[r2SCAN+D3(BJ)] Pt5SSe6Te3 in P3m1, -0.5% biaxial strain in the (0001) plane: lattice constant a = 3.789 Å, density = 9.410 g/cm³, mean distance to the nearest neighbour = 2.551 Å, shortest distance from Pt to its first shell of neighbours = 2.463 Å, longest distance from Pt to its first shell of neighbours = 2.655 Å, strain normal to the (0001) plane = 1.369 %